Computed values

When tetragonal Li₂B₄O₇ (I4₁cd) (T = 600 K) is calculated with r2SCAN, the phonon frequency below which 50% of the heat is carried for a grain size of 100 nm is 70 cm-1 and the phonon frequency below which 90% of the heat is carried for a grain size of 100 nm is 651 cm-1.